Calculated properties

- atomic N on the Mo/Si-terminated tetragonal MoSi2(110) surface, N adlayer at 5.6 at./nm² (3 at./cell), energetically preferred site of the most weakly held atom, rest of the layer still on the surface: rev-vdW-DF2 lowest of the three vibrational frequencies of N (host atoms fixed) 253 cm⁻¹, median of the three nitrogen vibration frequencies in the rigid-lattice approximation 506 cm⁻¹, highest of three vibrational eigenfrequencies with only the N atom free to move 750 cm⁻¹
- saddle-point configuration for an inward N hop at the (Co,Si)-terminated CoSi(100) surface, N at 1.3 at./nm², between its strongest binding sites 0 to 2.15 Å and 2.15 to 4.3 Å under the surface: rev-vdW-DF2 lower frequency of the two N modes orthogonal to the reaction coordinate in a rigid host 417 cm⁻¹, frequency ν of the stiffer of the two N vibrations perpendicular to the diffusion path, host held fixed 836 cm⁻¹
- N at a subsurface interstitial site of the Si/Ti-terminated TiSi(210) surface, axes b < c < a, the most weakly bound atom of an adsorbed layer of 5.1 N atoms/nm² (5 per cell), with the others left on the surface, most stable site up to 2.15 Å deep: rev-vdW-DF2 lowest of the three vibrational frequencies of N (host atoms fixed) 395 cm⁻¹, median of the three nitrogen vibration frequencies in the rigid-lattice approximation 451 cm⁻¹, highest of three vibrational eigenfrequencies with only the N atom free to move 611 cm⁻¹